the reaction Al(C2H5)2* + RuF5* → Al(C2H5)2F* + RuF4* on Al-terminated RuAl(100) | r²SCAN+rVV10//rev-vdW-DF2 (remark: this method puts whole depositions too far uphill) | reaction energy relative to isolated adsorbed species, without coadsorbate interactions -2.80 eV
surface reaction CCHCCO_ads → CCHC_ads + CO_ads over Ru(10-11) | optB88-vdW//rev-vdW-DF2 (remark: not checked against measurements) | reaction energy relative to isolated adsorbed species, without coadsorbate interactions -0.62 eV
the reaction CH2CHC* → CH2* + CHC* on Co/Si-terminated CoSi(100) | r²SCAN+rVV10//rev-vdW-DF2 (remark: not checked against measurements; the slab's lower magnetic state isn't used) | reaction energy relative to isolated adsorbed species, without coadsorbate interactions 0.89 eV
Al(CH<sub>3</sub>)<sub>3</sub>Br dissociation into Al(CH<sub>3</sub>)<sub>2</sub>Br and CH<sub>3</sub> on the Al-terminated (110) surface of γ-TiAl | RPBE//rev-vdW-DF2 (remark: this method puts whole depositions too far uphill) | reaction energy relative to isolated adsorbed species, without coadsorbate interactions -0.31 eV
AlH<sub>3</sub>F* + TaF<sub>4</sub>* -> TaHF<sub>4</sub>* + AlH<sub>2</sub>F* on Al-terminated Al<sub>3</sub>Ta (110) | RPBE//rev-vdW-DF2 (remark: this method puts whole depositions too far uphill) | reaction energy relative to isolated adsorbed species, without coadsorbate interactions -0.22 eV
CCHCHCCCHCC* → CCHCHCCCHC* + C* on Ir(211) | r²SCAN+rVV10//rev-vdW-DF2 (remark: not checked against measurements) | reaction energy relative to isolated adsorbed species, without coadsorbate interactions -0.25 eV
amorphous SiO2 with 4.1 OH per nm², reaction O-H* + B2H6 → O-BH2* + BH3* + H2 (with further changes of bonds), 1.45 nm² cell | optB88-vdW//r²SCAN+rVV10 (remark: not checked against measurements; one patch of a glass that a learned potential made; other bonds change too; the slab has a lower form) | final-state energy with products adsorbed, relative to reactants at infinite separation -0.29 eV | reaction energy including product desorption, relative to the separated reactants -0.16 eV | E<sub>des</sub> of the gaseous product 0.13 eV
the reaction C2H2* → 2 CH* on Rh(111) precovered with 4.0 C per nm², 1.01 nm² cell | r²SCAN+rVV10//rev-vdW-DF2 (remark: not checked against measurements; the slab's lower magnetic state isn't used) | reaction energy relative to isolated adsorbed species, without coadsorbate interactions -0.24 eV
elementary step CH<sub>2</sub>CHCHC* + * → CHCHCHC* + H* on CoSi<sub>2</sub>(111) with Si termination | rev-vdW-DF2 (remark: not checked against measurements) | reaction energy relative to isolated adsorbed species, without coadsorbate interactions -0.10 eV
the reaction MoO2Cl2* + Si* → MoO2Cl* + SiCl* on Si-terminated tetragonal MoSi2(112) | RPBE//rev-vdW-DF2 (remark: this method puts whole depositions too far uphill; the surface itself rearranges) | reaction energy relative to isolated adsorbed species, without coadsorbate interactions -0.73 eV
otherwise Cl-covered Si(001)-2×1, reaction H* + H* → H2(g) (recombinative desorption) at the two atoms of one dimer (Si-H and Ge-H), 2.36 nm² cell | rev-vdW-DF2//r²SCAN+rVV10 (remark: not checked against measurements; other bonds change too; the surface rearranged as it relaxed) | reaction energy including product desorption 1.54 eV | ΔE<sub>r</sub> to the adsorbed product state, prior to desorption 1.43 eV | desorption energy of the gas-phase product 0.11 eV
AlClI<sub>3</sub>(ads) → AlClI<sub>2</sub>(ads) + I(ads) on Al<sub>3</sub>Sc(111) with mixed Al/Sc termination | optB88-vdW//rev-vdW-DF2 (remark: this method puts whole depositions too far uphill) | reaction energy relative to isolated adsorbed species, without coadsorbate interactions -0.76 eV